Crystal, Symmetry, Method, Result
MgPdO3, R-3, r2SCAN+rVV10, compression modulus 176 GPa
Ca1 O14 Si4 Ta2, "Pc, No. 7", "a learned potential, harmonic, on a structure that the potential relaxed and DFT didn't", "lowest Γ-point optical phonon frequency from a machine-learned potential (negative if imaginary) 58 1/cm; maximum phonon frequency at Γ from a machine-learned interatomic potential (no NAC) 1225 1/cm; phonon ω_min over cell-doubling q (ML potential, < 0 if imaginary) -3 1/cm; maximum phonon frequency (machine-learning potential) 1290 1/cm"